According to DFT (r2SCAN), AuGaPd2 (P4/mmm, no. 123) has an absorption cross section per unit volume of a small sphere in water from 400 to 700 nm of 26 μm²/μm³ and an absorption cross section per unit volume of a small sphere in water from 700 to 1350 nm of 4.4 μm²/μm³. According to r²SCAN+rVV10, LaInBi2 (P4/mmm) has an absorption cross section per unit volume of a small sphere in water from 400 to 700 nm of 17 μm²/μm³ and an absorption cross section per unit volume of a small sphere in water from 700 to 1350 nm of 3.3 μm²/μm³. According to DFT (r2SCAN), D019 YMg3 (P63/mmc) has an absorption cross section per unit volume of a small sphere in water from 400 to 700 nm of 22 μm²/μm³ and an absorption cross section per unit volume of a small sphere in water from 700 to 1350 nm of 5.3 μm²/μm³. According to DFT (r2SCAN), B4ScY (P6/mmm, no. 191) has an absorption cross section per unit volume of a small sphere in water from 400 to 700 nm of 15 μm²/μm³ and an absorption cross section per unit volume of a small sphere in water from 700 to 1350 nm of 14 μm²/μm³.